Al(110)/wz-AlN(0001)/Al(110) heterostructure under short-circuit conditions, 8 cation planes thick, fcc Al strained to fit the film, abrupt single-domain model, at the interface that the polarization points away from by r2SCAN+rVV10 (remark: not checked against measurements) -> N(film)–Al(electrode) contacts per unit interface area 12.0 per nm², closest N(film)···Al(electrode) contact 1.92 angstrom, mean contact distance between the film's nitrogen and the electrode's aluminum atoms 2.00 angstrom, areal density of Al(film)–Al(electrode) contacts 7.2 per nm², d$_{min}$(film Al–electrode Al) 2.54 angstrom, mean separation of contacting Al atoms, one in the film and one in the electrode 2.75 angstrom
Al(111)/wz-Al$_{0.67}$Sc$_{0.33}$N(0001)/Al(111) heterostructure under short-circuit conditions, 8 cation planes thick, ordered alloy with zigzag chains of the rarer cation, fcc Al strained to fit the film, abrupt single-domain model, with 2/3 N added for each outermost cation at its top interface, polarized toward the top interface, at the interface that the polarization points toward by r2SCAN+rVV10 (remark: not checked against measurements; an electrode reconstructed) -> N(film)–Al(electrode) contacts per unit interface area 21.7 per nm², closest N(film)···Al(electrode) contact 1.88 angstrom, mean contact distance between the film's nitrogen and the electrode's aluminum atoms 1.88 angstrom, Sc(film)–Al(electrode) contacts per unit interface area 3.6 per nm², closest Sc(film)···Al(electrode) contact 3.19 angstrom, mean contact distance between the film's scandium and the electrode's aluminum atoms 3.19 angstrom